Calculated properties

When the etch step (*N)2(*NH)SiCl + HCl(g) + H2O(g) → (*N)2SiCl2···*NH2 + H2O(g) (HCl adding across the Si-N back bond (to *NH), with H2O as the proton's relay) on β-Si3N4(0001) with 6.0 Cl and 6.0 NH per nm² (1.50 nm² cell) is calculated with r2SCAN+rVV10, the change in the cell's outward dipole (after the step, with any gaseous product gone, from the surface before the step) is -0.25 e Å.

When the O-P pair (O_i–P_Ge) in zinc blende Si0.5Ge0.5 (an ordered alloy, charge 0, spin 1/2, about Cs symmetry, nucleus: Si with 1 P at 2.31 Å and 3 Ge at 2.39 to 2.41 Å, 2.31 Å from the atom with the most spin) is calculated with r2SCAN on HSE06 geometries (remark: this charge is never the stable one; probably depends on the cell's size; sensitive to the k-mesh; the isotropic part lacks core polarization), the isotropic ²⁹Si hyperfine coupling a is -33.1 MHz and the axial ²⁹Si hyperfine coupling b (A∥ = a + 2b) is -3.67 MHz.

When gaseous SnMe3(O2CH) (name: (formato)trimethyltin) is calculated with CCSD(T)//ωB97X-D3(BJ) (remark: not checked against measurements), the vertical ionization energy is 10.10 eV, the adiabatic ionization energy is 8.64 eV, the adiabatic electron affinity (the anion is rearranged) is 0.02 eV and the anion vertical detachment energy (the anion is rearranged) is 1.98 eV.

When a surface Pt atom (bonded to 9 Pt, and to C of the adsorbate; 0.2 Å above the adsorbate-free surface's top heavy atom; one of 3 alike) beside the adsorbed product of the step CCTBA → CO* + C11H10Co2O5* (CCTBA dissociates at its Co-C bond) on clean Pt(111) (surface coverage 0.94 nm⁻²) is calculated with r2SCAN on r2SCAN+rVV10 geometries (remark: the program warned about the relaxation's electronic state; the product may have lower forms), the Bader charge of Pt (ground state) is -0.01 e, the Bader charge of Pt (with the core hole, counting its charge) is 0.05 e and the range of the initial-state Pt 4f7/2 shifts over the like atoms (highest less lowest) is 0.08 eV.

We ran r²SCAN on H_i close to the Si(001)–HfO2 boundary (0.1 Å into the amorphous HfO2 from interface 2, the lower (001) face of Si against HfO2, bonded to 1 O at charge +1, bonded to 1 H at charge -1, Fermi level at the VBM of Si, against H2 molecules) (remark: one site in one model; its rebonding leaves an atom further out short of a bond; not checked against measurements) and found that its formation energy (charge 0) is 0.69 eV.

When an O atom (bonded to 1 In and 3 Zn at 1.93 to 2.15 Å) in amorphous indium-zinc oxide (2:1 In:Zn) (non-defective cell, melt-quench realization 3) is calculated with r²SCAN (remark: such values missed their lab check; a learned potential made the glass), the quadrupole coupling C_Q of ¹⁷O is -1.49 MHz and the field-gradient asymmetry η is 0.22.

When the third transition state in the aqueous cleavage of the Ge-O bond of Ge(OH)2F-OSiH3 (a cluster model of SiGe's oxide) by OH⁻ (3 further explicit waters, etchant at 1 mol/L, associative path; at this point: 2 H transfers) is calculated with B3LYP-D4/C-PCM, the Ge-O distance (bond to the leaving group) is 1.795 Å and the magnitude of the imaginary frequency is 936 cm-1.

When a P interstitial defect (P_i) in titanium disilicide (Cmcm) (other low-lying configuration, P substitutes for a kicked-out Si, 3 Si and 4 Ti nearest neighbours, Si sublattice distorted, 0.38 Å off nearest ideal Si site) is calculated with r²SCAN (remark: rough, from a coarse k-mesh), the relaxation volume is 20.0 Å³.

When the aqueous equilibrium [Pb(C3H2O4)(H2O)3] + 2 H2O ⇌ [Pb(C3H2O4)(OH)(H2O)4]⁻ + H⁺ (ligand, in any protonation state: malonate) is calculated with PBE0-D3(BJ)/SMD//B3LYP-D4 with 12 explicit outer waters (remark: the same calculation in ωB97M-V/SMD missed its lab check; the method's mean absolute error on like measurements is 2.2 log units), the pKa at 25 °C is 10.2.

When a freestanding (010)-oriented antipolar Pbca HfO2 thin film with a thickness of 6 cation layers (planes indexed using lattice constants 10.0, 5.2, 5.0 Å, after adsorption of 2 HF on each face of the 50 Å² cell) is calculated with r2SCAN+rVV10 (remark: not checked against measurements; sensitive to the arrangement of H), the magnitude of the difference between its faces' vacuum levels is 0.01 eV.

When the step Mo((CH3)3CN)2(N(CH3)2)2* ⟶ Mo(CH3C(CH2)(CH3)N)((CH3)3CN)(N(CH3)2)2* + H* over Mo(110) bearing 5.7 × 10¹⁴ CH3 cm⁻² (surface cell area 1.75 nm²) is calculated with rev-vdW-DF2 (remark: this method missed its lab check on clean surfaces' barriers; getting through the layer probably has a higher barrier), the activation barrier from the adsorbed reactant is 0.94 eV and the energy of the transition state relative to the gas-phase reactant is 0.10 eV.

We ran TASK on an S vacancy decorated with 2 H atoms in the interfacial region of amorphous HfO2 on monolayer WS2 (1.5 Å inside the WS2 monolayer, measured from interface 1) (remark: one site in one model; one charge is only metastable; its depth differs with its charge; the same calculation in HSE06 missed its lab check) and found that its transition level above valence band of monolayer WS2 (0/-1) is 1.81 eV.

We ran r2SCAN on r2SCAN+rVV10 geometries on a surface Ti atom (bonded to 6 O; 1.5 Å below the adsorbate-free surface's top heavy atom; Ti-O 1.83 to 2.18 Å) beside intact adsorbed ZrCl4 on hydroxylated anatase TiO2 (001) facet with 4.7 singly coordinated OH groups per nm² (surface coverage 0.78 nm⁻²) (remark: the real surface's full reconstruction is left out) and found that its Bader charge of Ti (ground state) is 2.32 e.

We ran RPBE on rescaled rev-vdW-DF2 geometries on Al/Ru-terminated RuAl(110) with one Ru atom 4.2 Å below the surface replaced by Ag (remark: the same calculation in rev-vdW-DF2 missed its lab check on pure metals) and found that its substitution energy (Ag taken from solid Ag, Ru returned to solid Ru) is 0.74 eV.

When a Ta atom occupying an Al lattice site (Ta_Al) in w-aluminium nitride (charge -1, spin 3/2, about Cs symmetry, nucleus: Ta with 5 N at 2.08 to 2.79 Å, part of the defect and with the most spin) is calculated with HSE (remark: transition-metal guests' couplings missed their lab check; sensitive to the k-mesh; much of the isotropic part may be the PAW potential's error; the PAW potential made test molecules' isotropic parts too large; rough, as it's sensitive to the k-mesh; the orbital term is left out, and may be large; the isotropic part lacks core polarization; in a test radical the isotropic part was over 25% off the all-electron value), the isotropic ¹⁸¹Ta hyperfine coupling a is -75.2 MHz.

We ran HSE06 on r2SCAN geometries on an O atom (bonded to 2 Ga and 1 Zn; 2.69 Å from the defect) at interstitial H (charge +1; as a hydroxyl; nearest metals Zn at 2.5 Å, In at 2.7 Å, In at 2.8 Å, In at 2.8 Å and In at 3.4 Å) in amorphous In-Ga-Zn oxide (In:Ga:Zn = 10:1:1) (remark: such values missed their lab check; a learned potential made the glass) and found that its quadrupole coupling C_Q of ¹⁷O is 3.69 MHz.